Simulation summary

Na4C4P3N [Fmm2]
functional: r2SCAN
V/N: 21.1 A^3/atom

cubic ordered NaBr$_{0.75}$Cl$_{0.25}$ [No. 221]
functional: rev-vdW-DF2
V/N: 25.2 A^3/atom